formula & space group & system & theory & result \\
\hline
ordered Ga0.8Al0.2As0.8Sb0.2 & R3m & - & SevenNet-l3i5 (machine-learned potential) & E_f -0.32 eV/atom \\
Ag3Cd2BiO6 & C2/m & (010) surface, 5.1 Å film & WC & electron affinity (EA) 5.11 eV \\